Computed values

Ga vacancy holding 2 added H near the Al$_2$O$_3$-on-GaN(0001) interface, depth 3.4 Å in the GaN, Ga-polar (0001) face against Al$_2$O$_3$, interface 1 by DFT-HSE06 (remark: one site in one model) => net spin moment, q = +4 1 Bohr magnetons, highest Hirshfeld atomic spin density, on N, q = +4 0.44 Bohr magnetons
near-interfacial V_O defect with one H atom added, a-SiO$_2$ on a-InGaZnO$_4$, within non-crystalline SiO$_2$, 0.1 Å from interface no. 2 by DFT-HSE06 (remark: one site in one model) => net spin moment, q = -1 0.00 Bohr magnetons, shortest bond length of the H atom, to Si, charge state -1 1.490 Å, IAO partial charge on H (charge state -1) -0.23 e
Cr_W in free-standing monolayer Janus 2H-WSSe by DFT-HSE06 (remark: may be a broken-symmetry spin state; such sites, shapes and spins missed their lab check) => N_↑ − N_↓ (q = +1) 1 Bohr magnetons, N_↑ − N_↓ (q = 0) 0.0 Bohr magnetons, N_↑ − N_↓ (q = -1) 1 Bohr magnetons
O monovacancy near the interface of Al$_2$O$_3$-capped, As-terminated In$_{0.5}$Ga$_{0.5}$As(001), 2.1 Å into the amorphous Al2O3 from interface 2, the lower As-terminated (001) face of In0.5Ga0.5As against Al2O3, at a site bonded to 3 Al by DFT-HSE06 (remark: one site in one model) => net spin moment, q = 0 0.00 Bohr magnetons, minimum aluminum–aluminum separation across the vacancy in the 0 charge state 2.65 Å